Computed values

4H-SiC in P63mc, Os on Si's site, on the quasi-cubic site of Si, net spin 2 μB at charge +2 and 1 μB at charge +1 by HSE06 (remark: such barriers missed their lab check, and real ones can be far lower) => classical capture barrier from the configuration-coordinate curves (hole capture at charge +1) 0.01 eV, Marcus capture barrier (hole capture at charge +1) 0.00 eV